{"compound": "clean Ru(0001) surface", "system": "surface Ru atom (bonded to 9 Ru, and to Ti and I of the adsorbate; level with the adsorbate-free surface's top heavy atom; one of 3 alike) beside reacted TiI4 (split into I3Ti (on Ru) and I (on Ru)), coverage 0.99 per nm²", "method": "RPBE ΔSCF on r2SCAN+rVV10 geometries", "remark": "its lab check passed, but had no case like this; other products may be lower", "Fermi-referenced Ru 3d5/2 XPS binding energy calibrated to a single measured peak [eV]": 279.70, "ΔBE(Ru 3d5/2) vs. the substrate peak [eV]": -0.29}